{"formula": "tantalum mononitride", "sg": "P6̄2m", "case": "solute Si atoms, element-rich limits at μ_i = μ_i(pure element) or where a vacancy formation energy reaches zero, other compounds neglected", "xc": "PBEsol on r2SCAN geometries", "remark": "not checked against measurements; may not be converged with the cell's size; this route is in doubt", "equilibrium E_a for interstitial diffusion from the ground-state site, Ta-rich [eV]": 6.95, "equilibrium E_a for interstitial diffusion from the ground-state site, N-rich [eV]": 9.64}
{"formula": "tungsten silicide", "sg": "I4/mmm", "case": "solute Os atoms, element-rich limits at μ_i = μ_i(pure element) or where a vacancy formation energy reaches zero, other compounds neglected", "xc": "optB86b-vdW on r2SCAN geometries", "remark": "not checked against measurements; may not be converged with the cell's size; this route is in doubt", "equilibrium E_a for interstitial diffusion from the ground-state site, W-rich [eV]": 7.89, "equilibrium E_a for interstitial diffusion from the ground-state site, Si-rich [eV]": 8.81}
{"formula": "nickel disilicide", "sg": "Fm3̄m", "case": "solute W atoms, element-rich limits at μ_i = μ_i(pure element) or where a vacancy formation energy reaches zero, other compounds neglected", "xc": "RPBE on r2SCAN geometries", "remark": "not checked against measurements", "equilibrium E_a for interstitial diffusion from the ground-state site, Ni-rich [eV]": 4.96, "equilibrium E_a for interstitial diffusion from the ground-state site, Si-rich [eV]": 4.96}